{"formula": "Ba2CuZnO4", "sg": "P4/mmm", "xc": "DFT-PBEsol", "remark": "without LO-TO splitting", "highest optical phonon frequency at Γ [cm⁻¹]": 758}
{"formula": "ordered Ge0.125Si0.875", "sg": "Cmm2", "xc": "DFT-PBEsol", "volume per atom [Å³/atom]": 21.5}
{"formula": "PdRb2H4", "sg": "P42/mnm", "xc": "DFT-r2SCAN", "highest Γ-point phonon frequency of the simulation cell [cm⁻¹]": 1875}
{"formula": "PtNi", "sg": "R-3m", "xc": "DFT-r2SCAN", "lattice constant a [Å]": 2.700, "lattice parameter c [Å]": 12.71, "ρ_calc [g cm⁻³]": 15.75, "mean NN distance [Å]": 2.631, "shortest center-to-vertex distance in the Ni coordination polyhedron [Å]": 2.631, "maximum first-shell Ni–neighbour separation r_max [Å]": 2.700}